crystal, system, theory, remark, energy barrier from the adsorbed reactants to the transition state [eV], saddle-point energy relative to the separated-reactant asymptote [eV], ΔE‡_rev [eV]
α-quartz SiO2(10-10) at 7.6 vicinal silanol groups/nm², "etch step (*O)2SiF2 + HCl(g) → (*O)SiClF2 + *OH (HCl breaking the Si-O back bond; once the site has reacted with 1 HF), supercell cross-section 1.31 nm²", HSE06-D3(BJ)//r2SCAN+rVV10, r2SCAN+rVV10 missed its lab check on barriers, 1.53, 1.16, 0.81